| formula | symmetry | theory | remark | result |
|---|---|---|---|---|
| MgHg3S4 | I-42m | r2SCAN+rVV10 | - | bulk modulus K 61 GPa |
| rhombohedral PbSc₂Se₄ | R-3m | vdW-DF3-opt2 | - | magnetic moment 0.0 Bohr magnetons per atom |
| tetragonal KLiLaTaO₅ | P4/nmm | hybrid DFT (HSE06) | - | calculated electronic band gap 4.9 eV |
| tetragonal ZnAlGeN₃ | I-42d | DFT (r2SCAN) | - | volume 11 A^3/atom |
| distorted rutile MoO₂(010) | - | DFT (r2SCAN) | - | surface energy γ 1.7 J/m² |
| rhombohedral GeSb₂Te | R-3m | DFT (r2SCAN) | - | magnetic moment 0.0 Bohr magnetons per atom |
| cubic AcAs | Fm-3m | hybrid DFT (HSE06) | - | calculated electronic band gap 0.4 eV |
| Mn2Fe3Ni3 | R-3m | DFT (r2SCAN) | - | D_calc 7.84 g/cm^3; signed distance to the hull of all other phases (positive above) 57 meV/atom; cohesive energy per atom 4.42 eV per atom; total DOS at the Fermi energy 0.77 per eV per atom |
| trigonal ThCu₂P₂ | P-3m1 | DFT (r2SCAN) | - | bulk modulus K 117 GPa |
| orthorhombic Ag₃AsS₄ | Pmn2₁ | hybrid DFT (HSE06) | - | calculated electronic band gap 1.6 eV |
| rhombohedral NiSn(BO₃)₂ | R-3 | r2SCAN+U | - | phonon mean free path at 50% cumulative lattice thermal conductivity at 300 K (BTE, r2SCAN+U) 66.3 nm; four-phonon contribution to the total scattering rate of heat-carrying phonons at 300 K (BTE, r2SCAN+U) 3.3 % |
| CdZnSb3As | P41 | hybrid DFT (HSE06) | - | calculated smallest valence-to-conduction band separation at the same k-point 0.98 eV |
| SrCa3Sb4 | P-62m | r2SCAN, with independent particles | - | extinction coefficient κ of the film at a wavelength of 365 nm 1.53; index of refraction of the film at 365 nm 2.93 |
| orthorhombic HgZnTe₂ | Pna2₁ | DFT (r2SCAN) | - | shear modulus G 18 GPa; elastic modulus (E) 49 GPa |
| rhombohedral CuPdAl₂O₄ | R-3m | DFT (r2SCAN) | - | volume 10 A^3/atom |
| Y4AsSe3 | P63/mmc | DFT (PBEsol) | - | shear modulus G 45 GPa; elastic modulus (E) 115 GPa |
| tetragonal HgCdSi₂As₄ | I-4 | DFT (r2SCAN) | - | ΔE_f -0.1 eV per atom |
| tetragonal BeGaBO₄ | I-4 | r2SCAN, Reuss's bound at 300 K | - | bulk modulus in the Reuss approximation at T = 300 K from the r2SCAN meta-GGA 172.8 GPa |
| monoclinic Cs₄ZnSnBi₂Te₂ | C2 | hybrid DFT (HSE06) | - | volume 48 A^3/atom |
| GdTa7O19 | P-6c2 | DFT (r2SCAN) | the magnetic order is undecided | magnetic moment 0.3 Bohr magnetons per atom |
| cubic Ni₃Be₅ | Im-3m | DFT (r2SCAN) | - | line resistivity at 8 nm linewidth and 300 K (square cross-section, r2SCAN) 18.6 μΩ·cm |
| tetragonal Na₃Li₉Ag₆BiSb₅ | P-4m2 | DFT (r2SCAN) | - | volume 19 A^3/atom |
| zircon-type ScVO₄ | - | r2SCAN+U with the gap of HSE06, with independent particles | - | extinction coefficient κ of the film at a wavelength of 248 nm 0.25; index of refraction of the film at 248 nm 3.08 |
| rhombohedral Ta₃NbC₄ | R-3m | DFT (r2SCAN) | - | volume 11 A^3/atom |